tetragonal Ni2MnGa in I4/mmm, tetragonal, pH: 0 | DFT-r2SCAN | potential at which H adsorbs in r2SCAN: 0.63 V | electrosorption valency of H in r2SCAN: 1.1 | potential at which OH adsorbs in r2SCAN: -0.41 V | electrosorption valency of OH in r2SCAN: -1.3